DFT results

formula, symmetry, system, functional, remark, net magnetic moment of the simulation cell (spin only) [μ_B], maximum atom-resolved spin moment [μ_B]
Ba2LaRuO6, R-3, "Li substituting for Ru, 1 in 4", PBEsol, "not the ground state; doubtful: the moment doesn't fit the electron count, so bands are partly filled on this k-mesh", 8.896, 1.247